Crystal, Symmetry, Method, Result
B2 NbRu, -, SevenNet-0 (machine-learned potential), ΔHf -0.19 eV atom⁻¹
hexagonal FeSe, "P6₃/mmc, #194", DFT (PBE), direction-averaged ρλ 9.293 10⁻¹⁶ Ω m²; ρλ figure of merit for c-axis transport 6.653 10⁻¹⁶ Ω m²